Q: What does PBEsol give for MoNi6In [P4/mmm]?
A: The average DOS within approximately ±0.2 eV of the Fermi level is 0.868 states/eV per atom, the Voigt–Reuss–Hill shear modulus is 90.20 GPa, the Hill Young's modulus EH is 236.7 GPa, the elastic stiffness coefficient c11 is 300.2 GPa, the elastic stiffness coefficient c12 is 167.1 GPa and the elastic stiffness coefficient c13 is 167.1 GPa.

Task: estimate the HSE06 result for Ru3LuB [Pm-3m, cubic].
Answer: volume 14.1 Å^3/atom

Q: What does r2SCAN give for ZnRh2Mo [P4/mmm, tetragonal] (remark: without LO-TO splitting)?
A: The ω_max(Γ) is 244 cm⁻¹.

Task: estimate the HSE06 result for InSc3YN5 [Imm2, orthorhombic].
Answer: theoretical minimum vertical band gap 1.774 eV